First-principles data

Within AM05, AlSc2 (P6_3/mmc) is found to have a formation energy of -0.35 eV/atom. ZnCdO2 (P4/nmm) was studied in DFT (LDA) (remark: doubtful: it includes the strain energy of another functional's geometry), where its formation energy equals -0.93 eV/atom.